* clean Cu(111), inhibitor layer of hexafluoroacetylacetone (enol) (bound by Hhfac → C5HO2F6* + ½ H2), 1.48 nm² surface unit cell: RPBE//r2SCAN+rVV10 (remark: r2SCAN+rVV10 missed its lab check on layers' densities and losses) maximum coverage before sites run out or added molecules gain over 0.5 eV less than the first 2.0 molecules per nm²
* amorphous SiO<sub>2</sub> with 4.1 OH/nm², inhibitor layer of 1-hexyne (bound by BuCCH + H* → C6H11*), 1.45 nm² surface unit cell: rev-vdW-DF2//r2SCAN+rVV10 (remark: r2SCAN+rVV10 missed its lab check on layers' densities and losses; one patch of a glass that a learned potential made; the slab has a lower form; this layer may not form) maximum coverage before sites run out or added molecules gain over 0.7 eV less than the first 3.4 molecules per nm²
* amorphous Al2O3 with 7.2 OH per nm², inhibitor layer of benzoic acid (bound by PhCOOH + OH* → C7H5O2* + H2O), 1.11 nm² cell: r2SCAN+rVV10 (remark: this method missed its lab check on layers' densities and losses; one patch of a glass that a learned potential made; the slab has a lower form) maximum coverage before sites run out or added molecules gain over 1.0 eV less than the first 4.5 molecules per nm²